Crystal; Symmetry; Method; Volume [Å³/atom]
In2Si4O11; P-1, No. 2; HSE06+D3(BJ); 14.6